{"compound": "AlAsGa₃Sb₃", "space_group": "Cm", "method": "PET-MAD-S 1.6 (machine-learned potential)", "cell volume per atom [Å³ per atom]": 28}
{"compound": "SiSnTe₂Zr₂", "space_group": "P4̄m2", "system": "substitutional Ta on the Zr site, on 1 of 8 sublattice sites", "method": "SG4", "substitution energy E_sub [eV]": 2.1}
{"compound": "BaO₃(010)", "space_group": "Aea2", "system": "film 3.6 angstroms in thickness", "method": "r²SCAN", "conduction band minimum below the vacuum level [eV]": 1.3}
{"compound": "Mo₃NbTa₄", "space_group": "Pmmm", "system": "neutral vacant Ta site (next to 6 Mo, 2 Nb and 6 Ta), 32-site supercell", "method": "r2SCAN+SOC", "N(E) within ~0.4 eV of E_F [states/eV per atom]": 0.903}
{"compound": "Mo₄Nb₃W₂(101̄0)", "space_group": "P3̄m1", "system": "film 7.8 angstroms in thickness", "method": "r2SCAN+SOC", "remark": "doubtful: it includes the strain energy of another functional's geometry", "surface energy [J/m2]": 3.3}
{"compound": "VB2F8", "space_group": "C2/m", "system": "neutral Cu interstitial, 33-atom cell", "method": "HLE16", "net spin magnetisation per cell [μ_B]": 10, "largest local magnetic moment (spin contribution) [μ_B]": 3.316}
{"compound": "Sc₃SiTe₂(010)", "space_group": "C2/m", "system": "film 18.0 angstroms in thickness", "method": "SG4", "N(E) within ~0.2 eV of E_F [states/eV per atom]": 0.456}
{"compound": "AuSb₄Te₇", "space_group": "P3̄m1", "system": "substitutional Pb on the Sb site (site 2 of 2), on 1 of 12 sublattice sites", "method": "vdW-DF2", "remark": "doubtful: the cells may differ in a second way, such as a distortion that only some of them made, so their differences needn't come from the stated change", "N(E) within ~0.4 eV of E_F [states/eV per atom]": 0.574}
{"compound": "Cd₂Cs₂Po₂S(010)", "space_group": "C2/m", "system": "film 4.7 angstroms in thickness", "method": "r²SCAN", "surface energy [J/m2]": 0.3}
{"compound": "YbCrO3", "space_group": "Pnma", "system": "N substituting for O (5-fold site), 1 in 24", "method": "PBEsol", "remark": "4f levels left out; 4f moments left out", "computed maximum bandgap in the neighbourhood of the Fermi energy [eV]": 0.268, "computed occupied-unoccupied gap [eV]": 0.219}
{"compound": "Al₅Ni(110)", "space_group": "P4/mmm", "system": "film 5.9 angstroms in thickness", "method": "MACE-MPA-0 (machine-learned potential)", "surface energy [J/m2]": 1.1}
{"compound": "CuNb₂Zn₃", "space_group": "P6₃/mmc", "method": "PBEsol", "E_form [eV atom⁻¹]": -0.1}
{"compound": "marcasite-type ruthenium dinitride", "system": "substitutional C on the N site, dopant: C, 12.5%", "method": "PBEsol", "N(E) within ~0.4 eV of E_F [states/eV per atom]": 0.386}
{"compound": "BiVO4", "space_group": "Pbcn", "system": "(010) surface, 5.9 Å film", "method": "PBEsol", "surface energy [J/m2]": 0.3}
{"compound": "Ag6Cu", "space_group": "R-3", "system": "(11-20) surface, 11.2 Å film", "method": "r2SCAN+SOC", "N(E) within ~0.2 eV of E_F [states/eV per atom]": 0.294}
{"compound": "AuLaPd₂", "space_group": "Pmma", "system": "substitutional Ba on the La site, on 1 of 8 sublattice sites", "method": "PBEsol", "N(E) within ~0.4 eV of E_F [states/eV per atom]": 0.385}
{"compound": "Ba₂BiLi₂Sb(112̄0)", "space_group": "P6̄m2", "system": "film 4.9 angstroms in thickness", "method": "HSE06", "computed VBM–CBM gap [eV]": 1.1}
{"compound": "PtRh₂Sn", "space_group": "P4/mmm", "system": "neutral Pt on the Rh site, 32-atom supercell, elemental reference states", "method": "r²SCAN", "formation energy E_f [eV]": -0.2}
{"compound": "Au₂Mg₄Ni", "space_group": "R3̄m", "method": "PET-OMat-S (machine-learned potential)", "bulk modulus K [GPa]": 67}
{"compound": "BaIrNiZn", "space_group": "R3m", "system": "Ga substituting for Zn, 1 in 8", "method": "PET-OMAD-S (machine-learned potential)", "substitution energy E_sub [eV]": -0.5}
{"compound": "B₅In₂N₇", "space_group": "Cm", "system": "substitutional Si on the B site (site 4 of 5), on 1 of 15 sublattice sites", "method": "r2SCAN+rVV10", "largest local magnetic moment (spin contribution) [μ_B]": 0.099}
{"compound": "BeGeP₄SnZn", "space_group": "I4̄", "method": "HSE06", "E_form [eV atom⁻¹]": -0.3}
{"compound": "BiGaO3", "space_group": "R-3", "system": "(11-20) surface, 5.2 Å film", "method": "r²SCAN", "conduction band minimum below the vacuum level [eV]": 3.0}
{"compound": "BaGa₂Pt₂", "space_group": "I4/mmm", "system": "neutral Pt on the Ga site, 25-atom supercell, elemental reference states", "method": "rev-vdW-DF2", "remark": "doubtful: it includes the strain energy of another functional's geometry", "formation energy E_f [eV]": 0.9}